Calculated properties

gaseous Mg(SiMe3)2, name: bis(trimethylsilyl)magnesium by binary-encounter-Bethe (BEB) theory on G0W0 levels//ωB97X-D3(BJ) (remark: not checked against measurements) -> electron-impact ionization rate constant (Maxwellian EEDF, Te = 2 eV) 1.7e-15 m³/s, electron-impact ionization rate constant (Maxwellian EEDF, Te = 3 eV) 1.1e-14 m³/s, electron-impact ionization rate constant (Maxwellian EEDF, Te = 5 eV) 5.7e-14 m³/s, electron-impact ionization rate constant (Maxwellian EEDF, Te = 10 eV) 2.6e-13 m³/s
HfZrO4 (space group Pc), Ta on Hf's site, net spin 0 μB at charge -3 and 1 μB at charge -4 by HSE06 (remark: from an extrapolated curve; such values missed their lab check) -> relaxation energy in charge state -4, from the equilibrium geometry of charge state -3 0.81 eV, Huang–Rhys factor in charge state -4, starting from the geometry of charge state -3 43
anatase TiO2 (space group I41/amd), Hf on Ti's site by HSE06 -> minimum Hf–O interatomic distance in charge state 0 2.02 Å, displacement of Hf from the lattice site in charge state 0 0.00 Å
amorphous InGaO_x (In/Ga = 1/5), In atom (neighbours O at 2.02, 2.08, 2.18 and 2.49 Å; H at 1.78 Å; nearest metal In at 3.12 Å; 1.78 Å from the defect) at interstitial H (charge -1; as H on metal; nearest metals In at 1.8 Å, In at 2.0 Å, Ga at 2.8 Å, Ga at 2.8 Å and In at 3.2 Å) by r2SCAN ΔSCF (remark: not checked against measurements; a learned potential made the glass; usually not the lowest form at this charge; includes a lasting rearrangement of the glass; without the cell's charged background, about 0.2 eV higher per unit of positive charge) -> In 3d binding energy relative to the average for indium in the defect-free film 0.03 eV
amorphous InGaZnO4 with 6.9 OH per nm², band of the umbrella of CH3 bonded to C (one mode per cell) at the reacting site before the step O-H* + O-ZnEt* → (O)2Zn* + C2H6 (earlier: ZnEt2 binds at O-H and loses Et as C2H6), 1.2 nm² cell by rev-vdW-DF2 (remark: such values missed their lab check in r2SCAN+rVV10; one small patch, and a learned potential made the glass) -> harmonic vibrational wavenumber ν̃ 1357 cm^-1
amorphous InZnO_x (In/Zn = 2/1), In atom (bonded to 5 O at 2.03 to 2.24 Å), defect-free, quenched sample 6 by r2SCAN (remark: such values missed their lab check, which had only other elements; a learned potential made the glass) -> ¹¹⁵In NQCC (C_Q) -268 MHz, EFG asymmetry parameter η 0.65
reaction 1/2 [ScBr3]2(g) + 7/2 Si2Cl6(g) → ScSi(s) + 3 SiBrCl3(g) + 3 SiCl4(g) by r2SCAN+rVV10//rev-vdW-DF2 (remark: this method missed its lab check, putting depositions too far uphill) -> electronic energy of reaction 1.14 eV, reaction free energy at 200 °C with each gas at 1 bar -0.02 eV, reaction free energy at 300 °C with each gas at 1 bar -0.23 eV, reaction free energy at 400 °C with each gas at 1 bar -0.44 eV
prereaction complex for the ligand exchange Sc(C₂H₅)₂Cl(g) + Zn(C₂H₅)₂(g) → Sc(C₂H₅)₃(g) + Zn(C₂H₅)Cl(g), singlet by r2SCAN-D4//ωB97X-D3(BJ) (remark: not checked against measurements) -> H − H(separated reactants) at 298 K -107.2 kJ/mol
gaseous Bi(iPr)3, from the crystal with space group Pc, 2 formula units per primitive cell by rev-vdW-DF2 -> lowest harmonic frequency 43 cm^-1
Si–N bond scission in aqueous SiF₃-NHBH₂, a molecular model of SiBN, by H2O with the aid of H₃PO₄, 3 further explicit waters, etchant at 1 mol/L, associative path by ωB97M-V/SMD//B3LYP-D4 (remark: this method missed its lab check; no saddle was found, so a constrained structure stands in for it) -> electronic energy of TS1 (Si–O bond formation) relative to the isolated reactants -9.4 kJ/mol
NbB2 (space group P6/mmm), interstitial Ta by optB86b-vdW on r2SCAN geometries (remark: not checked against measurements) -> E_sol(Ta) vs. bulk Ta 11.06 eV
aqueous cleavage of the Si-Si bond of SiH(OSiH3)2-SiH3 (a cluster model of silicon's native oxide) by OH⁻ with N(CH3)4⁺, 3 further explicit waters, etchant at 1 mol/L, its parts already together, associative path by ωB97M-V/C-PCM//B3LYP-D4 (remark: this method missed its lab check) -> Gibbs energy ΔG of the post-reactive complex relative to the reactants at infinite separation (25 °C) -136.6 kJ/mol